Calculated properties

We ran r²SCAN+rVV10 on B2H6 adsorbed on a-HfO₂ with an OH site density of 6.7 sites/nm² (1.19 nm² of surface per supercell) (remark: one patch of a glass that a learned potential made) and found that its ΔS_ads^harm at 250 °C, 1 bar is -131 J/(mol K).